First-principles data

At the DFT-PBEsol level, CdHg2S3 in Imm2 shows an incompressibility of 61 GPa.
At the HSE12 level, ordered Sn0.25Ge0.75 in R-3m (ε_[11-20] = +3%, uniaxial) shows a DOS within ~0.2 eV of EF of 0.022 states/eV per atom, an E_strain of 7.587 meV per atom and an applied uniaxial stress (σ > 0 for tension) of 3.102 GPa.
At the rVV10 level, ordered Bi2Te1.5S1.5 in Pmn2_1 (under +1.5% shear between [010] and [100]) shows an E_strain of 0.017 meV per atom and a τ_shear of 0.013 GPa.
At the DFT (r2SCAN) level, AlCu2Ni in I-4m2 shows a V/N of 11.6 Å3/atom.